Calculated properties

Calculations on the S–Te complex (S_Si–Te_Si) in diamond cubic silicon (charge 0, atom: Te with 3 Si at 2.57 Å and 1 S at 3.21 Å, part of the defect) with HSE06 ΔSCF on r2SCAN geometries (remark: such values missed their lab check, which had only other elements; one k-point can split like atoms by about 0.3 eV; less sure, as charge may have moved towards the hole) yield a core-level Te 3d binding-energy shift (relative to Te on Si's site at charge +2) of -1.72 eV.